First-principles data

LiBa4TaNb2O12 (I4/mmm) / GW (G₀W₀@r²SCAN) / calculated smallest direct gap 4.340 eV
NiAuSn (F-43m) / PBEsol+DMFT / largest lasting moment of a d shell in the paramagnet 0.302 μB / largest instantaneous moment of a d shell 1.008 μB / mass enhancement of the quasiparticles 1.936